According to r2SCAN+rVV10, Sc5GeS5 (C2/m) has a density of 3.52 g/cc, a formation energy ΔEcp relative to the most competing phases of 11 meV atom⁻¹, an atomisation energy per atom of 5.69 eV atom⁻¹ and a N(EF) of 0.20 per eV per atom.

According to r2SCAN meta-GGA, La28Pd11Ga (#8) has a density of 6.88 g/cc, a formation energy ΔEcp relative to the most competing phases of 4 meV atom⁻¹, an atomisation energy per atom of 4.47 eV atom⁻¹ and a N(EF) of 1.05 per eV per atom.

At the r2SCAN+rVV10 level, BaCu2Zn3 (#191) shows a density of 7.02 g/cc, a formation energy ΔEcp relative to the most competing phases of 86 meV atom⁻¹, an atomisation energy per atom of 2.69 eV atom⁻¹ and a N(EF) of 0.50 per eV per atom.

According to r2SCAN meta-GGA, Co2CuSi4 (#166) (without spin polarization) has a density of 5.91 g/cc, an atomisation energy per atom of 4.71 eV atom⁻¹ and a N(EF) of 0.208 per eV per atom.

At the r2SCAN+rVV10 level, V8N (P42/mnm) shows a density of 6.33 g/cc, a formation energy ΔEcp relative to the most competing phases of -12 meV atom⁻¹, an atomisation energy per atom of 5.32 eV atom⁻¹ and a N(EF) of 0.94 per eV per atom.

According to r2SCAN+rVV10, ScHf3S6 (#12) has a density of 6.50 g/cc, a formation energy ΔEcp relative to the most competing phases of 15 meV atom⁻¹, an atomisation energy per atom of 6.16 eV atom⁻¹ and a N(EF) of 0.46 per eV per atom.

According to r2SCAN+rVV10, Cs3SbI (#12) has a density of 4.04 g/cc, a formation energy ΔEcp relative to the most competing phases of 38 meV atom⁻¹ and an atomisation energy per atom of 2.37 eV atom⁻¹.

According to r2SCAN+U, double perovskite Sr2CoNbO6 (#225) has a density of 5.99 g/cc and a formation energy ΔEcp relative to the most competing phases of -18 meV atom⁻¹.

According to r2SCAN meta-GGA, MoAl5 (#182) has a density of 4.22 g/cc, a formation energy ΔEcp relative to the most competing phases of -15 meV atom⁻¹, an atomisation energy per atom of 4.20 eV atom⁻¹ and a N(EF) of 0.16 per eV per atom. Experiment gives MoAl5 (phase not stated) a density of 3.981 g/cm³ (X-ray).

At the r2SCAN+rVV10 level, Ca2FeRuB2 (#115) shows a density of 3.81 g/cc, a formation energy ΔEcp relative to the most competing phases of 55 meV atom⁻¹, an atomisation energy per atom of 5.01 eV atom⁻¹ and a N(EF) of 0.33 per eV per atom.

According to DFT (PBEsol), TmCoGe (#62) has a density of 10.25 g/cc and a N(EF) of 0.59 per eV per atom.

At the HSE06 hybrid DFT level, Cu2GaS3 (Cc) shows a density of 4.36 g/cc and a formation energy ΔEcp relative to the most competing phases of 55 meV atom⁻¹.

According to r2SCAN meta-GGA, PtAg24Sn7 (Imm2) has a density of 10.12 g/cc, a formation energy ΔEcp relative to the most competing phases of 59 meV atom⁻¹, an atomisation energy per atom of 3.03 eV atom⁻¹ and a N(EF) of 0.26 per eV per atom.

According to r2SCAN+U, CaV4O8 (#12) has a density of 3.75 g/cc and a formation energy ΔEcp relative to the most competing phases of 90 meV atom⁻¹.

According to r2SCAN+rVV10, wurtzite InSb has a density of 5.65 g/cc, a formation energy ΔEcp relative to the most competing phases of 11 meV atom⁻¹ and an atomisation energy per atom of 2.90 eV atom⁻¹. Experimentally, InSb (F-43m) has a cohesive energy of 128 kcal/mol, or 2.78 eV per atom (four-coordinate structure). Experimentally, InSb (zincblende, F-43m) has a density of 5780 kg/m³, or 5.78 g/cm³ (298 K).

According to r2SCAN meta-GGA, ScNi2Ga (#194) has a density of 6.76 g/cc, a formation energy ΔEcp relative to the most competing phases of 19 meV atom⁻¹, an atomisation energy per atom of 4.61 eV atom⁻¹ and a N(EF) of 0.71 per eV per atom.

At the r2SCAN meta-GGA level, Ba2CuS3 (#62) shows a density of 4.58 g/cc, a formation energy ΔEcp relative to the most competing phases of 33 meV atom⁻¹, an atomisation energy per atom of 4.49 eV atom⁻¹ and a N(EF) of 0.60 per eV per atom.

According to r2SCAN meta-GGA, PbSn(BO3)2 (#148) has a density of 6.07 g/cc, a formation energy ΔEcp relative to the most competing phases of -7 meV atom⁻¹ and an atomisation energy per atom of 5.66 eV atom⁻¹.

According to r2SCAN meta-GGA, Sm3NiSi2 (#62) has a density of 6.73 g/cc, a formation energy ΔEcp relative to the most competing phases of -37 meV atom⁻¹ and a N(EF) of 0.40 per eV per atom.

At the r2SCAN meta-GGA level, Mg4Ag3Sn (#166) shows a density of 5.79 g/cc, a formation energy ΔEcp relative to the most competing phases of 45 meV atom⁻¹, an atomisation energy per atom of 2.50 eV atom⁻¹ and a N(EF) of 0.29 per eV per atom.

According to DFT (PBEsol), La5Bi3 (#193) has a density of 8.31 g/cc, a formation energy ΔEcp relative to the most competing phases of -6 meV atom⁻¹ and a N(EF) of 1.18 per eV per atom.

According to r2SCAN+rVV10, Zn8Te7Se (#111) has a density of 5.67 g/cc, a formation energy ΔEcp relative to the most competing phases of 8 meV atom⁻¹ and an atomisation energy per atom of 2.67 eV atom⁻¹.

According to r2SCAN meta-GGA, LaFe2Al10 (#63) has a density of 4.17 g/cc, a formation energy ΔEcp relative to the most competing phases of 8 meV atom⁻¹, an atomisation energy per atom of 4.07 eV atom⁻¹ and a N(EF) of 0.43 per eV per atom.

According to r2SCAN meta-GGA, Ti3InN (Pm-3m) has a density of 6.13 g/cc, a formation energy ΔEcp relative to the most competing phases of 28 meV atom⁻¹, an atomisation energy per atom of 5.22 eV atom⁻¹ and a N(EF) of 0.42 per eV per atom. Measurements on Ti3InN (Pm-3m) find a density of 6.15 g/cm³ (cubic, X-ray density).

According to r2SCAN+rVV10, Zn3Te2S (#9) has a density of 5.38 g/cc, a formation energy ΔEcp relative to the most competing phases of 33 meV atom⁻¹ and an atomisation energy per atom of 2.84 eV atom⁻¹.

At the r2SCAN meta-GGA level, SrFeSbO5 (P-1) shows a density of 5.28 g/cc and an atomisation energy per atom of 5.02 eV atom⁻¹.

At the r2SCAN meta-GGA level, In2Te (P-3m1) shows a density of 5.54 g/cc, an atomisation energy per atom of 2.61 eV atom⁻¹ and a N(EF) of 0.21 per eV per atom. Experiment gives In2Te (phase not stated) a density of 6.47 g/cm³.

At the r2SCAN meta-GGA level, ZrSi (#225) shows a density of 5.03 g/cc, an atomisation energy per atom of 5.93 eV atom⁻¹ and a N(EF) of 0.197 per eV per atom. When ZrSi (B27 orthorhombic, Pnma) is measured, the density is 5.56 g/cm³.

According to r2SCAN+rVV10, HfHS (#166) has a density of 7.77 g/cc, a formation energy ΔEcp relative to the most competing phases of 53 meV atom⁻¹, an atomisation energy per atom of 5.25 eV atom⁻¹ and a N(EF) of 0.15 per eV per atom.

According to r2SCAN+rVV10, Hf4CdGa10Al (P4mm) has a density of 9.52 g/cc, a formation energy ΔEcp relative to the most competing phases of 67 meV atom⁻¹, an atomisation energy per atom of 4.25 eV atom⁻¹ and a N(EF) of 0.23 per eV per atom.

According to r2SCAN meta-GGA, Mo16CoNi31 (#42) has a density of 9.82 g/cc, a formation energy ΔEcp relative to the most competing phases of 11 meV atom⁻¹, an atomisation energy per atom of 5.02 eV atom⁻¹ and a N(EF) of 0.67 per eV per atom.

At the r2SCAN meta-GGA level, InAlO3 (C2/m) shows a density of 5.35 g/cc, a formation energy ΔEcp relative to the most competing phases of 37 meV atom⁻¹ and an atomisation energy per atom of 5.45 eV atom⁻¹.